Computed values

compound & space group & system & theory & electron affinity (EA) [eV] \\
\hline
ordered GaP$_{0.5}$Sb$_{0.5}$ & P3m1, #156 & (11$\bar{2}$0) surface, 10.2 Å thick & HSE12+SOC & 3.59 \\